Calculated properties

| compound | symmetry | system | method | remark | result |
|---|---|---|---|---|---|
| elementary step IrCl(CO)3* → IrCl(CO)2* + CO* on Ir(111) at an Si precoverage of 7.8 nm⁻² | - | A = 1.03 nm² | harmonic transition-state theory on rev-vdW-DF2 | this method missed its lab check on clean surfaces' barriers; a bond is so stretched that an adsorbate may be little more than its pieces; it may split as it lands; the barrier may be far too high, as the path may not begin at the reactant's lowest pose; only an estimate, as no saddle converged; may be too fast, as any rise to the separated fragments isn't counted | log10 of the forward rate constant in s⁻¹ at 200 °C 6.3; log10 of the forward rate constant in s⁻¹ at 300 °C 7.5; log10 of the forward rate constant in s⁻¹ at 400 °C 8.3 |
| HfZrO4 (hafnium zirconium oxide) | No. 7 | H_i–Mg_Hf, total magnetization (μB): 0 for q = +1, 1 for q = 0 | HSE | one charge is never the lowest (negative U); one vibration describes it poorly; such values missed their lab check | ħΩ (charge +1, +1/0 configuration coordinate) 76 meV; ħΩ (charge 0, +1/0 configuration coordinate) 34 meV |
| gas-phase protolysis Rh(hfac)(CO)2 + (CH3)2NNH2 → Rh(CH3N(CH3)NH)(CO)2 + Hhfac | - | Hhfac: hexafluoroacetylacetone (enol), hfac: hexafluoroacetylacetonate | r2SCAN-D4 on a saddle from the learned potential OrbMol-v2 | not checked against measurements; DFT didn't confirm this saddle | electronic energy of the transition state for step 2 of 2 on the singlet pathway relative to the separated reactants 10.4 kJ mol⁻¹ |
| the transition state of the gas-phase silylation CuI + SiHCl3 → Cu(SiCl3) + HI | - | singlet path | ωB97X-D3(BJ) | - | d(Cu–I) of the breaking bond 2.42 Å; breaking-bond Cu-I MBO 0.92; d(H–Si) of the breaking bond 2.41 Å; breaking-bond H-Si MBO 0.13; incipient Cu–Si bond distance 2.27 Å; Mayer bond order of the incipient Cu···Si bond 0.80 |
| free-standing pristine monolayer 1H-MoTe2 | - | periodic sheet of 63 atoms per cell | r2SCAN+rVV10 | - | net magnetic moment 0.00 μ_B; radius of the widest straight channel through the sheet (to the nuclei) 2.05 Å |
| Si2N2O | No. 36 | Mn_Si, charge -2, spin 5/2, about C1 symmetry, nucleus: Si with 1 O at 1.64 Å and 3 N at 1.65 to 1.75 Å, 3.07 Å from the atom with the most spin | r2SCAN on HSE06 geometries | - | spin density integrated over the atom's Voronoi cell 0.014 electrons |
| wurtzite GaN | P63mc | Mo on Ga's site, charge +2, spin 1/2, about Cs symmetry, nucleus: Ga with 4 N at 1.92 to 2.01 Å, 3.26 Å from the atom with the most spin, mean of 2 alike | r2SCAN on HSE06 geometries | the isotropic part lacks core polarization; in a test radical the isotropic part was over 25% off the all-electron value | Fermi contact term for ⁶⁹Ga 84.4 MHz; anisotropic part (A∥ − a_iso)/2 of the ⁶⁹Ga hyperfine interaction 5.32 MHz |
| diamond-cubic Ge | - | Na_Ge, 1×10²⁰ cm⁻³ defects in the -3 charge state, Na displaced on relaxation into an interstitial–vacancy-like pair, without phonon–carrier scattering | PBEsol (partly with r2SCAN force constants) + T-matrix and Boltzmann transport | the same calculation in r2SCAN missed its lab check on dopants that give free carriers; from a small supercell, whose images affect the defect strongly; the host's gap nearly or wholly closes in this functional; rough, as an atom is too loosely held to be harmonic; sensitive to a small gap between the defect's levels | ⟨τph-def⁻¹⟩ at 0.5 THz (IFC perturbation only) 0.41 ns⁻¹; ⟨τph-def⁻¹⟩ at 1 THz (IFC perturbation only) 17 ns⁻¹; ⟨τph-def⁻¹⟩ at 1.5 THz (IFC perturbation only) 110 ns⁻¹; ⟨τph-def⁻¹⟩ at 2 THz (IFC perturbation only) 110 ns⁻¹; ⟨τph-def⁻¹⟩ at 3 THz (IFC perturbation only) 97 ns⁻¹; ⟨τph-def⁻¹⟩ at 4 THz (IFC perturbation only) 110 ns⁻¹ |
| solid V(NMe2)4 | - | P-1 phase, molecular solid, 4 formula units in each primitive cell | r2SCAN-D4//rev-vdW-DF2 | the same calculation in rev-vdW-DF2 missed its lab check on differences between like compounds; melting and decomposition are ignored; this method overstates metal-organics' vapor pressures, on average over tenfold | log10 vapour pressure (Pa) at -25 °C 0.0; log10 vapour pressure (Pa) at 75 °C 4.7 |
| decomposition of surface-bound SiH(CH3)3 to surface-bound Si(CH3)3 and H on Mo(110) with 10.7 coadsorbed Si atoms per nm² | - | A = 1.12 nm² | harmonic transition-state theory on rev-vdW-DF2 | this method missed its lab check on clean surfaces' barriers; may be too fast, as any rise to the separated fragments isn't counted | log10 of the forward rate constant in s⁻¹ at 200 °C 10.7; log10 of the forward rate constant in s⁻¹ at 300 °C 10.9; log10 of the forward rate constant in s⁻¹ at 400 °C 11.1; base-10 logarithm of the reactive sticking coefficient at 300 °C -1.0 |
| homogeneous gas-phase protolytic reaction between CoCl2 and HCOOH producing Co(HCOO)Cl and HCl | - | - | ωB97M-V//ωB97X-D3(BJ) | this method missed its lab check on activation energies; the saddle lies below the separated products | enthalpy of activation at 298 K relative to the separated reactants on the quartet path -22.9 kJ mol⁻¹ |
| β-Ga2O3 | No. 12 | Ca_Ga, 6-coordinate Ga site, mean Ga–O bond length 2.00 Å, spin-only moments 2 μB (charge +1) and 1 μB (charge 0), charge 0 in a higher-lying local minimum | HISS | - | configuration coordinate displacement ΔQ for the +1/0 transition 2.92 amu^½ Å; ΔR_max between charge states +1 and 0 0.24 Å |
| substrate-free ZrO2 film 6 cation layers thick, cut parallel to the (-111) plane of the monoclinic P21/c crystal | - | with 2 H2O taken up on each face, doped with 1 La for Zr and 1 interstitial H per 44 Å² cell, dopants in the second cation layer | LDA on r2SCAN+rVV10 geometries | not checked against measurements; sensitive to the arrangement of H | doping-induced shift of the dopant-side vacuum level relative to the far-side vacuum level -0.24 eV |
| HfO2 | Pca21 | F on O's site next to F on O's site, charge +1, spin 1/2, on the O site with 3 Hf at a mean 2.10 Å and the O site with 3 Hf at a mean 2.10 Å, about C1 symmetry, nucleus: Hf with 5 O at 2.05 to 2.31 Å and 2 F at 2.17 to 2.31 Å, with the most spin | HSE | this charge is never the stable one; the electron may be partly the host's own | spin density integrated over the atom's Voronoi cell 0.275 electrons; s-orbital spin population in the atom's PAW sphere 0.002 electrons; Np↑ − Np↓ in the atom's PAW sphere 0.003 electrons; atomic d spin population ρd (PAW sphere) 0.244 electrons |
| non-crystalline In–Ga–Zn oxide with [In]:[Ga]:[Zn] = 3:2:1 | - | O atom (bonded to 4 In; 2.73 Å from the defect) at an O vacancy (charge +2; the missing O was bonded to 4 In; nearest metals In at 2.2 Å, In at 2.4 Å, In at 2.5 Å, In at 2.5 Å and In at 3.0 Å) | r²SCAN | not checked against measurements; a learned potential made the glass; without the cell's charged background, about 0.2 eV higher per unit of positive charge; with the core hole its sign may differ | initial-state chemical shift of the O 1s binding energy from its mean in the defect-free film 0.28 eV; change in the atom's initial-state O 1s binding energy on introducing the defect 0.26 eV |
| non-crystalline In–Ga–Zn oxide with [In]:[Ga]:[Zn] = 3:1:2 | - | O atom (neighbours Ga at 1.83 Å (which has 4 O), Zn at 1.97 Å (4 O), In at 2.05 Å (5 O), Zn at 2.42 Å (6 O)), non-defective cell, melt-quench realization 6, spectrum broadened by 1 eV, photon energies calibrated using the experimental ZnO peak | r2SCAN with half a core hole | such values missed their lab check; a learned potential made the glass | E_onset (O K-edge, σ = 0.25 Mb) 532.01 eV; O K-edge XAS centroid (528–548 eV) 539.01 eV; 1st peak energy in O K-XANES (of 2 peaks) 535.5 eV; position of the 2nd of 2 oxygen K-edge absorption peaks 540.8 eV |
| amorphous indium gallium oxide with an atomic In:Ga ratio of 1:5 | - | O atom (bonded to 3 Ga; 2.62 Å from the defect) at an O vacancy holding two H (charge 0; as two H on metals; the missing O was bonded to 3 Ga; nearest metals Ga at 1.9 Å, Ga at 1.9 Å, Ga at 2.1 Å, Ga at 3.1 Å and Ga at 3.6 Å) | LAK on r2SCAN geometries | such values missed their lab check; a learned potential made the glass | NQCC C_Q for ¹⁷O 5.00 MHz |
| solid Ho(C12H19N2)3 (C12H19N2 has SMILES CC(C)N=C(C#CC1CC1)[N-]C(C)C) | - | molecular crystal, space group P-1, 2 formula units per primitive cell, an ordered model of a disordered crystal | rev-vdW-DF2 | - | ρ 1.331 g cm⁻³ |
| clean monoclinic ZrO2(-111) surface | - | C atom (bonded to 3 H and Al) of intact adsorbed AlMe2Cl, at a coverage of 0.75/nm² | r2SCAN ΔSCF on r2SCAN+rVV10 geometries | its lab check passed, but had no case like this | binding energy Eb of the carbon 1s level with respect to the vacuum level of the surface without adsorbates (calibrated to one measured line) 288.29 eV |
| 2H-AlN | - | Ti_Al–O_N, charge +1, spin 1/2, about Cs symmetry, nucleus: Al with 4 N at 1.87 to 1.91 Å, 2.98 Å from the atom with the most spin, mean of 2 alike | HSE | the isotropic part lacks core polarization | ²⁷Al isotropic hyperfine coupling constant 2.78 MHz; axial part b of the aluminum-27 hyperfine interaction (A∥ = A_iso + 2b) 0.70 MHz |
| amorphous gallium zinc oxide with an atomic Ga:Zn ratio of 2:1 | - | Ga atom (bonded to 4 O at 1.82 to 1.94 Å), melt-quench model no. 6, without defects | r²SCAN | such values missed their lab check; a learned potential made the glass | ⁷¹Ga quadrupole coupling C_Q (eQV_zz/h) -21.5 MHz; quadrupolar asymmetry parameter ηQ 0.58 |
| WS2 | - | recoiling W atom, 2H polytype, bonded to 6 S, 150-atom cell at 0 K, at r2SCAN+rVV10's lattice, kicked about 3° off [-1010], 38° from pointing at a bonded neighbour, on a line that passes 1.5 Å from the S atom 1.9 Å ahead, one trajectory after a recoil of 32.6 eV | PBEsol on r2SCAN geometries | not checked against measurements; run without spin, though a magnetic state lies lower | excess energy of the relaxed damaged cell over the undamaged cell 9.94 eV |
| 6-layer WSe2 in the AbA CaC AbA BcB CaC AbA stacking sequence | - | atomic planes listed from the bottom, A/B/C for anions and a/b/c for cations | HSE06 on r2SCAN+rVV10 geometries | not checked against measurements | electrostatic potential offset of layer 2 relative to layer 1 (averaged over each layer's atoms, layers labelled from the bottom) 51.3 mV; electrostatic potential offset of layer 3 relative to layer 2 (averaged over each layer's atoms, layers labelled from the bottom) -45.0 mV; electrostatic potential offset of layer 4 relative to layer 3 (averaged over each layer's atoms, layers labelled from the bottom) -46.1 mV; electrostatic potential offset of layer 5 relative to layer 4 (averaged over each layer's atoms, layers labelled from the bottom) -46.2 mV; electrostatic potential offset of layer 6 relative to layer 5 (averaged over each layer's atoms, layers labelled from the bottom) -52.1 mV |
| surface-hydroxylated bixbyite-structured In2O3(111) bearing 3.4 bridge-bonded OH per nm² | - | surface O atom (bonded to In, and to Ti of the adsorbate; 0.6 Å above the adsorbate-free surface's top heavy atom) beside the adsorbed product of the step O-H* + Ti(OiPr)4 → O-Ti(OiPr)3* + iPrOH, at a coverage of 0.56/nm² | r2SCAN ΔSCF on r2SCAN+rVV10 geometries | its lab check passed, but had no case like this; the product may have lower forms | binding energy Eb of the oxygen 1s level with respect to the vacuum level of the surface without adsorbates (calibrated to one measured line) 534.46 eV; oxygen 1s core-electron binding energy shift (ΔCEBE) from the same level in the substrate 0.59 eV; O 1s CLS in the initial-state approximation, relative to the substrate peak 0.31 eV; final-state (screening) contribution to the O 1s binding energy shift from the substrate line 0.28 eV |